DFT results

Compound	Space group	System	Method	Remark	Vacancy–solute binding energy, positive for attraction [eV]
NbSi2	P6222	vacancy-mediated migration of Fe, substitutional on the Nb site, paired with V_Nb	RPBE on r2SCAN geometries	not checked against measurements	0.28
TiRu	Pm-3m	vacancy-mediated migration of Pd, substitutional on the Ti site, paired with V_Ti	optB86b-vdW on r2SCAN geometries	not checked against measurements; may not be converged with the cell's size	-0.41